Computed values

According to r2SCAN-D4/SMD//B3LYP-D4, the In-O bond-breaking reaction in aqueous etching of In silicate by the F⁻ ion (cluster model In(OH)$_{2}$(H$_{2}$O)-OSi(OH)$_{3}$) (3 additional explicit waters, etchant concentration 1 mol/L, via initial coordination of the entering group to the metal) (remark: this method missed its lab check; the metal has fewer neighbors than in many solids, so may react far more easily than its film; the metal may hold too few waters; ωB97M-V's barriers on metals are below measured ones; forms with a further bridge, which can be much lower, were left out) has a ΔG‡(25 °C, largest rise from reactants or any earlier minimum) of 34.8 kJ mol⁻¹ and a log10 of the per-bond transition state theory rate in s⁻¹ at 25 °C in 1 M etchant of 6.7.

According to ωB97M-V/C-PCM//B3LYP-D4, the aqueous cleavage of the Si-C bond of Si(OSiH3)3-CH3 (a cluster model of a low-k organosilicate) by water (helped by ethylenediamine) (3 further explicit waters, etchant at 1 mol/L, associative path) (remark: this method missed its lab check) has a ΔG‡(25 °C, largest rise from reactants or any earlier minimum) of 157.7 kJ mol⁻¹ and a log10 of the per-bond transition state theory rate in s⁻¹ at 25 °C in 1 M etchant of -14.8.

According to ωB97M-V/SMD//B3LYP-D4, the SiH$_{2}$(OH)-Si(GeH$_{3}$)$_{3}$/F⁻ etch reaction (SiGe cluster model, Si-Si bond breaking, aqueous) (associative attack at 1 molar etchant, with 3 more water molecules included explicitly) (remark: this method missed its lab check) has a ΔG‡(25 °C, largest rise from reactants or any earlier minimum) of 38.6 kJ mol⁻¹, a log10 of the per-bond transition state theory rate in s⁻¹ at 25 °C in 1 M etchant of 6.0 and a log_10 of the per-bond second-order Eyring rate constant (M⁻¹ s⁻¹) at 25 °C in the dilute limit of 6.0.

According to LC-ωPBE-D3(BJ)/SMD//B3LYP-D4, the aqueous cleavage of the Si-O bond of Si(OH)2-O in the ring Si(OH)2O(SiH2O)4 (a cluster model of SiO2) by F⁻ (associative attack at 1 molar etchant, with 3 more water molecules included explicitly) (remark: this method missed its lab check) has a ΔG‡(25 °C, largest rise from reactants or any earlier minimum) of 65.4 kJ mol⁻¹ and a log10 of the per-bond transition state theory rate in s⁻¹ at 25 °C in 1 M etchant of 1.3.

According to ωB97M-V/SMD//B3LYP-D4, the aqueous cleavage of the Si-H bond of Si(GeH3)(SiH3)(OH)-H (a cluster model of SiGe) by water (3 further explicit waters, in pure water, an alternative to the lowest path found, associative path) (remark: this method missed its lab check; a structure keeps a stray imaginary mode) has a ΔG‡(25 °C, largest rise from reactants or any earlier minimum) of 110.8 kJ mol⁻¹.

According to LC-ωPBE-D3(BJ)/SMD//B3LYP-D4, the aqueous oxidation of the Si-Si bond of SiF2-Si on an edge of a ten-atom cage cut from silicon and capped with H, as on a (100) face (a cluster model of silicon) by peracetic acid (3 extra explicit H2O, [etchant] = 1 M, multistep oxidation pathway) (remark: this method missed its lab check) has a ΔG‡(25 °C, largest rise from reactants or any earlier minimum) of 68.0 kJ mol⁻¹ and a log10 of the per-bond transition state theory rate in s⁻¹ at 25 °C in 1 M etchant of 0.9.

According to ωB97M-V/C-PCM//B3LYP-D4, the aqueous Si-Si cleavage reaction between HCl and the Si(OH)$_{3}$-SiH$_{3}$ cluster model of silicon (3 additional explicit water molecules, 1 M preassociated etchant, alternative associative pathway, not the lowest path found) (remark: this method missed its lab check) has a ΔG‡(25 °C, largest rise from reactants or any earlier minimum) of 129.5 kJ mol⁻¹.

At the ωB97M-V/SMD//B3LYP-D4 level, the HF-induced Si-Si cleavage of the SiGe model cluster SiH$_{2}$(OH)-Si(SiH$_{3}$)(GeH$_{3}$)$_{2}$ in water (extra explicit waters: 3, etchant: 1 M, mechanism: associative, path: alternative to the lowest found) (remark: this method missed its lab check) shows a ΔG‡(25 °C, largest rise from reactants or any earlier minimum) of 70.1 kJ mol⁻¹.

At the r2SCAN-D4/SMD//B3LYP-D4 level, the aqueous cleavage of the Si-O bond of Si(OSiH3)2(SiH3)-OSiH3 (a cluster model of silicon's native oxide) by HF2⁻ (associative attack at 1 molar etchant, with 3 more water molecules included explicitly) (remark: this method missed its lab check) shows a ΔG‡(25 °C, largest rise from reactants or any earlier minimum) of 51.6 kJ mol⁻¹ and a log10 of the per-bond transition state theory rate in s⁻¹ at 25 °C in 1 M etchant of 3.8.

According to ωB97M-V/SMD//B3LYP-D4, aqueous-phase HF attack on a GeH(GeH$_{3}$)$_{2}$–H cluster representing germanium with cleavage of the Ge–H bond (6 extra explicit H2O, [etchant] = 1 M, direct route, no adduct) (remark: this method missed its lab check; ωB97M-V's barriers for Ge and SiGe are far above those from measured etch rates) has a ΔG‡(25 °C, largest rise from reactants or any earlier minimum) of 136.9 kJ mol⁻¹, a log10 of the per-bond transition state theory rate in s⁻¹ at 25 °C in 1 M etchant of -11.2 and a log_10 of the per-bond second-order Eyring rate constant (M⁻¹ s⁻¹) at 25 °C in the dilute limit of -11.2.

According to ωB97M-V/SMD//B3LYP-D4, HF-mediated Si–N bond breaking with H₃O⁺ participation in the Si(OH)₃-NHSi(OH)₃ cluster model of SiN_x in aqueous media (reactants plus 3 explicit H2O, preformed etchant complex conc. 1 M, associative mechanism) (remark: this method missed its lab check; ωB97M-V's Si-N barriers are far below those from measured etch rates) has a ΔG‡(25 °C, largest rise from reactants or any earlier minimum) of 23.6 kJ mol⁻¹ and a log10 of the Eyring rate constant per bond (s⁻¹) at 25 °C and 1 M preassociated etchant of 8.7.

At the PBE0-D3(BJ)/SMD//B3LYP-D4 level, silicon–carbon bond scission by the HF$_{2}$⁻ ion in water for SiC or SiCO modeled as the cluster Si(CH$_{2}$SiH$_{3}$)(OH)$_{2}$-CH$_{2}$SiH$_{3}$ (3 further explicit waters, etchant at 1 mol/L, an alternative to the lowest path found, dissociative path) (remark: this method missed its lab check; rough, as a constrained structure stands in for a saddle) shows a ΔG‡(25 °C, largest rise from reactants or any earlier minimum) of 155.9 kJ mol⁻¹.

At the ωB97M-V/C-PCM//B3LYP-D4 level, the wet-etch reaction in which liquid water breaks the Si-Si bond of silicon modeled as a SiH(SiH$_{3}$)$_{2}$-SiH$_{3}$ cluster (in neat water with 3 additional explicit waters, direct route without adduct formation) (remark: this method missed its lab check) shows a ΔG‡(25 °C, largest rise from reactants or any earlier minimum) of 154.7 kJ mol⁻¹ and a common logarithm of the transition-state theory (TST) rate per bond per second in pure water at 25 °C of -14.3.

According to r2SCAN-D4/SMD//B3LYP-D4, aqueous In-P scission with HF as the etching species (In(OH)$_{2}$(H$_{2}$O)-PH$_{2}$ cluster for InP) (explicit solvation by 3 extra H2O, etchant conc. 1 M, alternate mechanism to the lowest found, via initial addition of the new ligand to the metal) (remark: this method missed its lab check; the metal has fewer neighbors than in many solids, so may react far more easily than its film; the metal may hold too few waters; ωB97M-V's barriers on metals are below measured ones) has a ΔG‡(25 °C, largest rise from reactants or any earlier minimum) of 79.6 kJ mol⁻¹.

At the ωB97M-V/C-PCM//B3LYP-D4 level, the aqueous cleavage of the Si-H bond of Si(BH3⁻)(SiH3)(OH)-H (a cluster model of silicon with boron) by OH⁻ (associative attack at 1 molar etchant, with 3 more water molecules included explicitly) (remark: this method missed its lab check; continuum solvation is poor at so high a charge) shows a ΔG‡(25 °C, largest rise from reactants or any earlier minimum) of 74.6 kJ mol⁻¹ and a log10 of the per-bond transition state theory rate in s⁻¹ at 25 °C in 1 M etchant of -0.3.

At the LC-ωPBE-D3(BJ)/SMD//B3LYP-D4 level, the aqueous scission of the aluminum–oxygen bond in AlF$_{2}$(H$_{2}$O)-OAl(OH)$_{2}$(H$_{2}$O) (a molecular model for Al$_{2}$O$_{3}$) by HF in the presence of H$_{3}$O⁺ (pathway with the new ligand coordinating to the metal first, 3 additional explicit waters, preformed etchant complex at 1 mol/L) (remark: this method missed its lab check; the metal has fewer neighbors than in many solids, so may react far more easily than its film; the metal may hold too few waters; ωB97M-V's barriers on metals are below measured ones; forms with a further bridge, which can be much lower, were left out) shows a ΔG‡(25 °C, largest rise from reactants or any earlier minimum) of 39.8 kJ mol⁻¹ and a log10 of the Eyring rate constant per bond (s⁻¹) at 25 °C and 1 M preassociated etchant of 5.8.

At the LC-ωPBE-D3(BJ)/SMD//B3LYP-D4 level, aqueous Al-O scission with H$_{3}$PO$_{4}$ as the etching species (AlF$_{2}$(H$_{2}$O)-OAl(OH)$_{2}$(H$_{2}$O) cluster for Al$_{2}$O$_{3}$) (3 additional explicit waters, etchant concentration 1 mol/L, via initial coordination of the entering group to the metal) (remark: this method missed its lab check; the metal has fewer neighbors than in many solids, so may react far more easily than its film; the metal may hold too few waters; ωB97M-V's barriers on metals are below measured ones; forms with a further bridge, which can be much lower, were left out) shows a ΔG‡(25 °C, largest rise from reactants or any earlier minimum) of 35.3 kJ mol⁻¹ and a log10 of the per-bond transition state theory rate in s⁻¹ at 25 °C in 1 M etchant of 6.6.

According to ωB97M-V/SMD//B3LYP-D4, OH⁻-induced cleavage in water of the Si–Ge bond in a Si(OSiH$_{3}$)$_{3}$-GeH$_{3}$ cluster representing SiGe below its native oxide layer (associative attack at 1 molar etchant, with 3 more water molecules included explicitly) (remark: this method missed its lab check; ωB97M-V's barriers for Ge and SiGe are far above those from measured etch rates) has a ΔG‡(25 °C, largest rise from reactants or any earlier minimum) of 43.9 kJ mol⁻¹, a log10 of the per-bond transition state theory rate in s⁻¹ at 25 °C in 1 M etchant of 5.1 and a log_10 of the per-bond second-order Eyring rate constant (M⁻¹ s⁻¹) at 25 °C in the dilute limit of 5.1.

According to ωB97M-V/C-PCM//B3LYP-D4, the aqueous cleavage of the Si-O bond of SiF2-O in the ring SiF2O(SiH2O) (a cluster model of strained SiO2) by water (model with 3 extra explicit waters, reacting associatively in pure water) (remark: this method missed its lab check; rough, as its top isn't a saddle) has a ΔG‡(25 °C, largest rise from reactants or any earlier minimum) of 30.0 kJ mol⁻¹ and a common logarithm of the transition-state theory (TST) rate per bond per second in pure water at 25 °C of 7.5.

At the PBE0-D3(BJ)/SMD//B3LYP-D4 level, Si-O bond breaking by H2O, with assistance from H$_{2}$SO$_{4}$, in the water-solvated Si(OH)$_{2}$F-OSiH$_{3}$ cluster model of SiO$_{2}$ (3 additional explicit water molecules, 1 M preassociated etchant, alternative associative pathway, not the lowest path found) (remark: this method missed its lab check) shows a ΔG‡(25 °C, largest rise from reactants or any earlier minimum) of 66.5 kJ mol⁻¹.

At the ωB97M-V/SMD//B3LYP-D4 level, the aqueous Si-Si cleavage reaction between HF and the Si(SiH$_{3}$)$_{2}$(OH)-SiH$_{3}$ cluster model of silicon (extra explicit waters: 6, etchant: 1 M, mechanism: associative, path: alternative to the lowest found) (remark: this method missed its lab check) shows a ΔG‡(25 °C, largest rise from reactants or any earlier minimum) of 96.1 kJ mol⁻¹.

At the LC-ωPBE-D3(BJ)/SMD//B3LYP-D4 level, the aqueous cleavage of the Si-N bond of Si(NH2)2-NH in the ring Si(NH2)2NH(SiH2NH) (a cluster model of silicon nitride) by water (3 further explicit waters, in pure water, associative path) (remark: this method missed its lab check; ωB97M-V's Si-N barriers are far below those from measured etch rates) shows a ΔG‡(25 °C, largest rise from reactants or any earlier minimum) of 69.7 kJ mol⁻¹ and a common logarithm of the transition-state theory (TST) rate per bond per second in pure water at 25 °C of 0.6.

According to r2SCAN-D4/SMD//B3LYP-D4, the aqueous cleavage of the Ga-N bond of Ga(OH)2(H2O)-NHGa(OH)2(H2O) (a cluster model of GaN) by H2O2 (keeping its O-O bond) (3 additional explicit waters, etchant concentration 1 mol/L, via initial coordination of the entering group to the metal) (remark: this method missed its lab check; the metal has fewer neighbors than in many solids, so may react far more easily than its film; the metal may hold too few waters; ωB97M-V's barriers on metals are below measured ones; forms with a further bridge, which can be much lower, were left out) has a ΔG‡(25 °C, largest rise from reactants or any earlier minimum) of 69.0 kJ mol⁻¹ and a log10 of the per-bond transition state theory rate in s⁻¹ at 25 °C in 1 M etchant of 0.7.

According to r2SCAN-D4/SMD//B3LYP-D4, the aqueous cleavage of the Sn-O bond of Sn(OH)3-OGa(OH)2(H2O) (a cluster model of an oxide of In, Ga, Zn or Sn, such as IGZO or ITO) by HCl (3 further explicit waters, etchant at 1 mol/L, its parts already together, an alternative to the lowest path found, a path on which the metal first binds the new group) (remark: this method missed its lab check; the metal has fewer neighbors than in many solids, so may react far more easily than its film; the metal may hold too few waters; ωB97M-V's barriers on metals are below measured ones; forms with a further bridge, which can be much lower, were left out) has a ΔG‡(25 °C, largest rise from reactants or any earlier minimum) of 47.4 kJ mol⁻¹.